First-principles data

crystal & space group & system & theory & remark & result \\
\hline
HF2⁻ attack on a Hf(OH)3-OHf(OH)3 cluster representing HfO2 with Hf–O bond rupture in aqueous medium & - & no further explicit waters, etchant at 1 mol/L, a path on which the metal first binds the new group & ωB97M-V/SMD//B3LYP-D4 & this method missed its lab check; includes the metal's uptake of water; the metal may hold too few waters; with so few waters the separated reactants lie too high, so the etchant seems too reactive; forms with a further bridge, which can be much lower, were left out & E_elec(RC) rel. to isolated reactants -53.7 kJ/mol; electronic energy of TS1 (Hf–F bond formation and H transfer) relative to the separated reactants -46.9 kJ/mol; electronic energy of INT1 (scissile bond intact, new group other than water bound to the metal) relative to the isolated reactants -121.1 kJ/mol; electronic energy of TS2 (Hf–F bond formation) relative to separated reactants -96.1 kJ/mol; relative electronic energy of intermediate 2 with the bond uncleaved and a new ligand other than water at the metal center (separated reactants = 0) -181.0 kJ/mol; TS3 electronic energy (H transfer, vs. free reactants) -94.7 kJ/mol \\
atomic N adsorbed on amorphous SiO2 with 4.1 Si-CH3 per nm² & - & coverage 0.69 per nm², reacted: CH3N (with CH3 from the surface, on Si) & r2SCAN+rVV10 & not checked against measurements; one small patch, and a learned potential made the glass; other products may be lower & reactive chemisorption energy, gas-phase reference (negative = exothermic) -3.63 eV \\
atomic N adsorbed on Ru(0001), with a quarter layer of O in hcp hollows (2×2) & - & coverage 0.99 per nm² & r2SCAN+rVV10 & - & adsorbate net charge from Bader analysis -0.83 e; work function shift upon adsorption 0.19 eV; absolute Hirshfeld spin moment of the adsorbate 0.00 Bohr magnetons \\
reaction Al(CH3CH(CH2)CH3)(CH2CHCH2)* → Al(CH3CH(CH2)CH3)* + CH2CHCH2* on Al/Ir-terminated IrAl(110) & - & - & RPBE//rev-vdW-DF2 & - & reaction barrier measured from the adsorbed reactant 0.27 eV \\
Σ51 (551)[1-10] symmetric tilt grain boundary in bcc Mo & - & - & RPBE & the same calculation in r2SCAN missed its lab check & interfacial energy of the grain boundary 1.608 J/m² \\
a-InGaZnO4 (low density, 5.24 g/cc) & - & O atom (bonded to 2 Ga and 1 Zn at 1.81 to 1.92 Å), defect-free, quenched sample 5 & r2SCAN with semicore states & such values missed their lab check; a learned potential made the glass & nuclear quadrupole coupling constant C_Q of ¹⁷O 5.62 MHz \\
amorphous In-Ga-Zn oxide (In:Ga:Zn = 1:3:2) & - & O atom (neighbours Ga at 1.87 Å (which has 4 O), Zn at 1.90 Å (4 O), Zn at 1.96 Å (4 O), Zn at 1.98 Å (4 O)), defect-free, quenched sample 1, 1 eV broadening, energy scale calibrated to ZnO's measured peak & r2SCAN with half a core hole & such values missed their lab check; a learned potential made the glass & oxygen K-edge XAS onset (0.25 Mb cross-section threshold) 532.97 eV; spectral centroid Ec of the oxygen K-edge absorption in the range 528 to 548 eV 539.71 eV; O K-edge XAS peak position (1st of 2 peaks) 536.4 eV; O K-edge absorption peak energy (2nd of 2 peaks) 538.3 eV \\
aqueous Si–O scission in a Si(OH)2F-OSi(OH)3 cluster used to model SiO2 (H2O as the attacking species, ethylenediamine as the promoter) & - & 3 further explicit waters, etchant at 1 mol/L, an alternative to the lowest path found, associative path & r2SCAN-D4/SMD//B3LYP-D4 & this method missed its lab check & largest free energy barrier at 25 °C measured from the reactants or any preceding minimum 48.3 kJ/mol \\
organosilicate glass (SiCOH) with two methyl groups to three Si (modelled as Si27C18O45H54) & - & one Ne atom & r2SCAN+rVV10 & not checked against measurements; the glass is a bond-switching model & dissolution energy at the most favourable site (referenced to the free gas, negative for binding, 5-cell median) -0.15 eV; energy of solution from the free gas into the most stable site, zero-point energy included (negative if bound, median of 5 simulation cells) -0.13 eV \\
Al3 V1 & I4/mmm, #139 & stoichiometric crystal, D022 structure & RPBE + transition-state theory with r2SCAN vibrations & the same calculation in r2SCAN missed its lab check on diffusion in compounds; a lower path may exist & Ea(Al, ⊥ c, 300 °C) for net transport, non-tracer 2.32 eV; base-10 logarithm of the in-plane (basal) diffusion coefficient of Al for net transport rather than tracer motion, in cm²/s, at 100 °C -32.5; base-10 logarithm of the in-plane (basal) diffusion coefficient of Al for net transport rather than tracer motion, in cm²/s, at 300 °C -21.6; base-10 logarithm of the in-plane (basal) diffusion coefficient of Al for net transport rather than tracer motion, in cm²/s, at 400 °C -18.6 \\
Ni replacing Si at a (011) twin boundary in NiSi (MnP-type) & - & 1.51 solute atoms per nm² & PBEsol + Landauer transport & the same calculation in r2SCAN missed its lab check on pure metals' clean boundaries; the solute hardly binds there; the solute's site lies off the boundary plane; may not be converged & solute contribution to the specific grain boundary resistance 0.22 fΩ m²; resistance-area product 2.00 fΩ m²; average reflection probability R 53.3 %; ballistic Landauer conductance per unit area 0.2664 ×10¹⁵ S/m² \\
the aqueous conversion of [Fe(C6H5O3)(H2O)4]²⁺ (octahedral, sextet, ligand bound by 1 carbonyl O and 1 phenolic O) to [Fe(C6H6O3)(OH)(H2O)4]²⁺ (octahedral, sextet, ligand bound by 1 phenolic O, protonated at carbonyl O) & - & balanced by liquid water; ligand, in any protonation state: maltolate & r2SCAN-D4/SMD//B3LYP-D4 with no outer waters & not checked against measurements & Gibbs energy change under standard-state conditions at 25 °C 25.8 kJ/mol \\
Hf1 O4 Zr1 & Pc, #7 & O–O defect pair (O_i–O_i), polar orthorhombic phase, Hf and Zr in alternate (001) planes, charge +1, spin 1/2, about C1 symmetry, nucleus: O with 1 O at 1.32 Å, 2 Hf at 2.15 to 2.20 Å and 1 Zr at 2.82 Å, part of the defect, 1.32 Å from the atom with the most spin & hybrid DFT (HSE06) & this charge is never the stable one & smallest-magnitude principal value of the ¹⁷O hyperfine tensor 27.1 MHz; intermediate-magnitude principal value of the ¹⁷O hyperfine tensor 31.5 MHz; ¹⁷O principal hyperfine coupling constant (largest in magnitude) -151 MHz; core correction A1c to the ¹⁷O Fermi-contact hyperfine coupling 48.5 MHz \\
bare Cu(111) & - & ordered monolayer of the thiol C11H25NS (R-SH → RS* + ½ H2, R = 11-aminoundecyl), 4.55 molecules per nm², 1 per cell & BEEF-vdW on rev-vdW-DF2 geometries & not checked against measurements; without the metal adatoms that real thiolates bind & grafting energy per molecule from the vapour onto the ungrafted surface (favourable when negative) -1.48 eV \\
amorphous Al2O3 with 7.2 OH per nm² & - & reaction Ru(C6H6)(chd) → Ru(C6H6)* + chd (with further changes of bonds; Ru(C6H6)(chd) = (benzene)(1,3-cyclohexadiene)ruthenium), 1.11 nm² cell & r2SCAN+rVV10 & this method missed its lab check on barriers; a lower path may exist; crowded by its periodic images; one patch of a glass that a learned potential made; other bonds change too; the slab has a lower form & apparent activation energy relative to the separated reactants 1.11 eV \\
gaseous CuI & - & name: copper monoiodide & B2GP-PLYP-D3(BJ)//ωB97X-D3(BJ) & includes a large, rough spin-orbit shift & IP_vert 8.80 eV \\
Si2 Ti1 & Fddd, #70 & freestanding 0.41 nm (010) film, with a the shortest axis and c the longest, 6 atomic layers, both faces Si-terminated and cut 0.72 Å above the next Ti layer & DFT (r2SCAN) & not checked against measurements; partly reconstructed from the ideal cut & formation energy per atom relative to the parent bulk crystal at 0 K 0.727 eV per atom; excess energy per unit nominal surface area at 0 K 1.71 J/m² \\
Si-terminated NiSi2(111) surface with one Si atom at 4.6 Å depth replaced by As & - & - & rev-vdW-DF2 & this method missed its lab check on pure metals & ΔE_sub (As from AsH3(g) − 3/2 H2(g), Si to Si(s)) -0.01 eV \\
bare (110) face of RuAl & - & surface Ru atom (bonded to 6 Al and 4 Ru, and to 2 C of the adsorbate; 0.2 Å above the adsorbate-free surface's top heavy atom; one of 2 alike) beside intact adsorbed CpH, coverage 1.00 per nm² & r2SCAN+rVV10 & - & shortest Ru–Al bond length 2.56 Å; largest bond length d(Ru–Al) 2.69 Å; minimum bond distance r_min(Ru–Ru) 2.94 Å; upper end of the Ru–Ru bond-length range 3.11 Å; shortest surface–adsorbate Ru–C distance 2.19 Å; Ru-C bond length to adsorbate (max) 2.26 Å \\
adsorbate-free W (110) facet & - & surface W atom (bonded to 10 W, and to C and Co of the adsorbate; level with the adsorbate-free surface's top heavy atom) beside reacted CoCp(CO)2 (split into C6H5CoO (on W) and CO (on W)), coverage 0.88 per nm² & RPBE ΔSCF on r2SCAN+rVV10 geometries & its lab check passed, but had no case like this; other products may be lower & W 4f7/2 BE (vs. EF, one-point calibration to experiment) 31.31 eV; EB(W 4f7/2) − EB(substrate W 4f7/2) -0.09 eV \\
DB_Si (Si2O back-bond configuration) with added F near the SiO2/Si(001) interface & - & 1.3 Å into the Si from interface 1 & hybrid DFT (HSE06) & one site in one model & net spin moment, q = 0 0.00 Bohr magnetons; shortest bond length of the F atom, to Si, charge state 0 1.595 Å; IAO atomic charge of F for the defect in charge state 0 -0.54 e \\
(11-20) face of 4H-SiC terminated by hydrogen & - & neutral Ge atom on Si's site, 1.07 nm² cell & r2SCAN+rVV10 & its k-points omit Γ, so the gap may be too wide & highest occupied level of the slab (with Ge in the third atomic layer, relative to vacuum) -5.45 eV; lowest unoccupied level of the slab (with Ge in the third atomic layer, relative to vacuum) -1.92 eV; highest occupied level of the slab (with Ge in the fourth atomic layer, relative to vacuum) -5.44 eV; lowest unoccupied level of the slab (with Ge in the fourth atomic layer, relative to vacuum) -1.90 eV \\
SiMe2(NMe2)2 adsorbed on bare monoclinic ZrO2(-111) & - & coverage 0.75 per nm², intact & r2SCAN+rVV10 & - & adsorbate net charge from Bader analysis 0.09 e; vacuum level shift ΔE_vac due to adsorption -1.09 eV \\
gaseous SnF(NH2)3 & - & name: triamidofluorotin & ωB97M-V//ωB97X-D3(BJ) & - & energy of the optimised cation relative to the vertically ionised molecule -1.15 eV \\